[PET-OMAD-S (machine-learned potential)] ordered Mg0.6Zn0.4O (I4/mmm, no. 139), In_Mg (site 1 of 2), substituted fraction x = 1/15: substitution energy E_sub = 4.2 eV
[PBE+D3(BJ)] NbWTe4 (Cm, no. 8): mean interlayer spacing ⟨d⟩ = 6.644 Å
[GGA-PBEsol] InAlO3 (R-3c, no. 167): bulk modulus K = 197 GPa
[rSCAN] MoNi (P4/mmm), (110) surface, 7.4 Å film: DOS near EF (about ±0.2 eV) = 1.016 states/eV per atom
[HSE06@PBE] trigonal potassium fluorogermanate(10-10) slab, thickness t = 14.6 Å: IP = 9.2 eV
[GGA-PBEsol] LaPtSb (F-43m, no. 216), Sn_Sb, substituted fraction x = 1/8: computed widest DOS gap near the Fermi level EF = 0.349 eV, computed E_gap (HOMO-LUMO) = 0.000 eV
[HSE06@PBE] Zn6P3ICl2, sheet (remark: doubtful): EA = 3.1 eV
[MACE-MPA-0 (machine-learned potential)] Ru2PtNi (Pmmm, no. 47): formation energy from the elements = 0.1 eV atom⁻¹